We ran HSE06 hybrid DFT on Pd1 Pt3 W2 (110) (space group Pmm2) (slab thickness = 9.0 Å) and found that its calculated band gap is 0.00 eV. When Fe1 Ni3 (0001) (space group P6_3/mmc) (slab thickness = 8.0 Å) is calculated with DFT (PBEsol), the calculated band gap is 0.00 eV.